Computed values

r2SCAN+rVV10 predicts that amorphous B₂₅C₆₅N₁₀ (ρ = 2.802 g/cm³) (remark: a learned potential made the glass; this method failed its lab check; its conductivities tend to be low) has a thermal conductivity (Allen-Feldman, 100 K) of 0.451 W/(m K), a thermal conductivity (Allen-Feldman, 150 K) of 0.869 W/(m K), a thermal conductivity (Allen-Feldman, 200 K) of 1.29 W/(m K), a thermal conductivity (Allen-Feldman, 250 K) of 1.67 W/(m K), a thermal conductivity (Allen-Feldman, 400 K) of 2.47 W/(m K) and a thermal conductivity (Allen-Feldman, 500 K) of 2.78 W/(m K).